DFT results

Ti6SiC2 (space group P-6) by MACE-MPA-0 (machine-learned potential) => B0 147 GPa
C6Si5Sn (space group R3) by GFN1-xTB (tight binding) => B0 192 GPa
PSe2SiY4 (space group P2/m) by DFT-LDA (remark: doubtful: it includes the strain energy of another functional's geometry) => formation energy per atom -1.64 eV/atom
Mo5Ta3(100) (space group I4mm), 4.5 Å thick by r2SCAN+SOC => density of states within about 0.2 eV of the Fermi energy 1.177 states/eV per atom
Ga3Mn(100) (space group P42/mnm), 15.4 Å thick by DFT (PBEsol) => calculated band gap 0.00 eV
Cu5O13Sc5 (space group P1) by r2SCAN meta-GGA => lattice parameter along the a axis 5.740 angstrom, b-axis lattice constant 5.951 angstrom, unit cell dimension c 8.711 angstrom
Ge3SeSn2Te4 (space group Cm), neutral Ge monovacancy (site 3 of 3), 30-site supercell by rev-vdW-DF2 => calculated largest energy gap near the Fermi level 0.493 eV, calculated energy gap between occupied and unoccupied states 0.000 eV
Li2AgI3 (space group Cmc21) by optB88-vdW => B0 18 GPa
HfSn6V6 (space group P6/mmm) by r2SCAN+rVV10+SOC => density of states within about 0.4 eV of the Fermi energy 0.576 states/eV per atom
Al2GaTi3(100) (space group C2/m), 12.6 Å thick by r2SCAN meta-GGA => average nearest-neighbour interatomic distance 2.767 angstrom, separation of the film's two opposite outermost atomic planes 11.38 angstrom, minimum interatomic distance 2.717 angstrom
HfSe5Te5Ti4 (space group P3m1), neutral Ti monovacancy (site 2 of 4), 45-site supercell by r2SCAN+D3(BJ) => density of states within about 0.4 eV of the Fermi energy 0.439 states/eV per atom
Ag4As2Ba (space group P42/mnm), Si on the As site, substituted fraction x = 1/8 by r2SCAN meta-GGA => energy of substitution 1.14 eV
NbSSe3W (space group Pmn21), two-dimensional structure, 3-layer stack by DFT-LDA => calculated band gap 0.00 eV
IrNbTa2 (space group P42/mmc), neutral Nb on the Ir site, 32-site supercell by r2SCAN+SOC => density of states within about 0.4 eV of the Fermi energy 0.591 states/eV per atom
Ru3Ti2Zr (space group P4/mmm) by GAM => density of states within about 0.2 eV of the Fermi energy 0.266 states/eV per atom
ClCuSe2 (space group P21/c), two-dimensional structure, number of layers: 1 by r2SCAN+D3(BJ)-ATM => ionisation energy 5.67 eV
LiCrBr4 (space group P2/m), sheet, 2 layers by rVV10 => cleaving energy 0.31 J m-2
In2Mg3Ni2(0001) (space group R-3m), 13.9 Å thick by rev-vdW-DF2 => work function φ 2.99 eV
As2GaIn3Sb2 (space group Amm2), Al on the In site (site 2 of 2), substituted fraction x = 1/12 by HSE06 hybrid DFT (remark: doubtful: it includes the strain energy of another functional's geometry) => energy of substitution -0.36 eV
Y2Rh2In (space group Immm), (010) surface, 5.8 Å film by DFT (PBEsol) => surface energy σ 1.55 J m-2
Cu2S4SnZn (space group I-4), I on the S site, substituted fraction x = 1/16 by r2SCAN+D3(BJ) => energy of substitution 1.44 eV
Mg3MnN3 (space group P-3), neutral N monovacancy, 42-site supercell by PBEsol+U => total magnetization of the cell 1 μB, largest single-site spin moment (m_max) 3.171 μB
AlAs2Ga6P5 (space group Cm), neutral As monovacancy (site 2 of 2), 42-site supercell by HSE06 hybrid DFT => average outward breathing displacement of the defect's nearest neighbours -0.177 angstrom, largest displacement magnitude among host-lattice atoms 0.518 angstrom
HfS4Sn (space group C2/c) by HSE06+D3 => average layer-to-layer distance 6.080 angstrom